First-principles data

We ran r2SCAN meta-GGA on silver arsenate (No. 218) and found that its DOS near EF (about ±0.4 eV) is 0.249 states/eV per atom.
When LuVHg (Fmm2) (-3% biaxial strain in the (010) plane) is calculated with DFT (PBEsol), the volume per atom is 19.3 Å³/atom.
We ran PW91 on alpha-Zr (P63/mmc) (at 8 GPa) and found that its resistivity–mean free path product in the basal plane is 12.53 10⁻¹⁶ Ω m² and its c-axis resistivity scaling figure of merit (ρ0λ) is 7.819 10⁻¹⁶ Ω m².
When Mg2TlCd intermetallic (No. 216) is calculated with DFT (PBE) (remark: doubtful), the average Fermi velocity is 11.59 10⁵ m/s.